Computed values

r2SCAN gives the (0001) surface of LaMg2Ni9 [R-3m] (ending in LaNi2 over 3 Ni) a work function of 3.28 eV.
r2SCAN+U gives the (11-20) surface of FeGaF6 [R-3] (ending in 2 F over F, from the bulk band edges) an electron affinity of 7.38 eV.